DFT results

hybrid DFT (HSE06) run on alpha-quartz SiO₂ (No. 154), carbon interstitial defect, net spin 1 μB at charge +1 and 0 μB at charge 0 (remark: one charge is never the lowest (negative U); the same atoms are lower as another defect) finished: ΔQ in the one-dimensional configuration coordinate diagram (+1/0) = 1.57 amu^½ Å, ΔR_max between charge states +1 and 0 = 0.12 Å